Ca₃Pd₂Ga₉ [Immm, no. 71], (123) slab
functional: r²SCAN
work function φ: 3.9 eV

Pt2Cu [Pnma], (102) surface
functional: r²SCAN
work function φ: 5.3 eV

B2 HoCd, (110) slab
functional: r²SCAN
work function φ: 3.8 eV

Y₃Cu₉Al₂ [Immm, no. 71], (100) slab
functional: r²SCAN
work function φ: 4.0 eV

Sc₂GaP [Cmcm, no. 63], (101) slab
functional: r²SCAN
work function φ: 4.0 eV

Li₄MgHg [P2₁/m, no. 11], (013) slab
functional: r²SCAN
work function φ: 3.5 eV

LaRh₅P₂ [Immm, no. 71], (110) slab
functional: r²SCAN
work function φ: 3.7 eV

Hf₁₁N₁₂ [P1̄, no. 2], (001) slab
functional: r²SCAN
work function φ: 2.2 eV

Cu₆Al₅ [Cmm2, no. 35], (010) slab
functional: r²SCAN
work function φ: 4.5 eV

CsPt₄Ge₄ [I4/m, no. 87], (110) slab
functional: r²SCAN
work function φ: 2.4 eV

AuGa2 [Fm-3m], (110) surface
functional: r²SCAN
work function φ: 4.4 eV

Nb3Al [P63/mmc], (30-31) surface
functional: r²SCAN
work function φ: 4.5 eV

Zr₈Ga₄CN₃ [P3̄m1, no. 164], (101̄2) slab
functional: r²SCAN
work function φ: 3.4 eV

Sc₂Ni₃Ir [R3̄m, no. 166], (022̄1) slab, no spin
functional: r²SCAN
work function φ: 4.0 eV

cubic perovskite SrNbO₃ [Pm3̄m, no. 221], (110) slab
functional: r2SCAN+rVV10
work function φ: 3.0 eV

InGeTe₂ [R3̄m, no. 166], (112̄6) slab
functional: r2SCAN+rVV10
work function φ: 4.4 eV